Simulation summary

| formula | case | method | remark | E − E_polar [meV per 8-atom cell] |
|---|---|---|---|---|
| NbOI2-type NbOCl2 monolayer | nonpolar phase at the polar phase's lattice constants, under +4% biaxial strain | LDA | not checked against measurements | 198.62 |